Simulation summary

When Au1 Ga1 Hf1 [F4̄3m, cubic] is calculated with rSCAN, the hole mass (harmonic mean over directions) is 0.681 m_e.

We ran PET-OMAD-S (machine-learned potential) on Y3PdIn2 [P-3m1] and found that its elastic constant C44 is 18.39 GPa, its Poisson's ratio (Hill average) is 0.418, its longitudinal speed of sound in a polycrystal is 3.485 km/s, its transverse speed of sound in a polycrystal is 1.306 km/s and its elastic Debye temperature is 152.9 K.

When In1 N2 Sc1 [R3̄m, rhombohedral] is calculated with PBEsol, the elastic constant C13 is 100.7 GPa, the elastic constant C33 is 374.2 GPa, the elastic constant C44 is 103.9 GPa, the Poisson's ratio (Hill average) is 0.244, the longitudinal speed of sound in a polycrystal is 7.381 km/s and the transverse speed of sound in a polycrystal is 4.295 km/s.

When rutile molybdenum dioxide is calculated with MS-PBEl, the density of states within about 0.2 eV of the Fermi level is 0.197 states/eV per atom, the spin polarisation near the Fermi level is 99.99 % and the largest spin moment on one atom is 1.864 μB.

We ran SCAN on ScAlN2 [P-4m2] (at 1.5 GPa) and found that its volume is 12 Å³/atom.

When TaTi5C6 [P-3m1] is calculated with PBEsol, the resistivity from phonons at 300 K (in the basal plane) is 20.14 μΩ cm, the resistivity from phonons at 300 K (along c) is 17.77 μΩ cm, the electron-phonon coupling constant λ is 0.386 and the electrons' mean free path at 300 K is 8.598 nm.

We ran PBEsol on MoAu3 [P63/mmc] and found that its formation energy is 0.3 eV/atom.

We ran MVS on Li1 O1 Rb1 [F4̄3m, cubic] (remark: doubtful) and found that its hole mass (harmonic mean over directions) is 3.051 m_e.